the elementary step C$_2$H$_2$* → 2CH* on the Co(0001) surface was studied in r2SCAN+rVV10//rev-vdW-DF2 (remark: not checked against measurements), where its reaction energy with each species adsorbed separately equals 1.15 eV.

Within r2SCAN+rVV10, the reaction SiH2(g) → SiH2* (addition to dangling bonds; the Si atom bridges the two sites) at the two atoms of one dimer (bare Ge and bare Ge) on otherwise Cl-terminated Ge(001)-(2×1) (lateral cell area of 2.56 nm²) (remark: not checked against measurements; a structure isn't fully relaxed) is found to have an energy of the product relative to the separated reactants of -3.39 eV.